Calculated properties

formula & symmetry & system & functional & quadrupole splitting (Au) [mm/s] & field gradient Vzz (Au) [×10²¹ V/m²] & field gradient's asymmetry (Au) \\
\hline
Y$_{3}$Rh$_{2}$AuZn$_{3}$ & P$\bar{6}$2m & 197Au Mössbauer spectrum & r²SCAN & 1.38 & 13.0 & 0.00 \\
SrAu$_{2}$Ga$_{2}$Sn & P$\bar{3}$m1 & 197Au Mössbauer spectrum & r²SCAN & 1.61 & 15.1 & 0.00 \\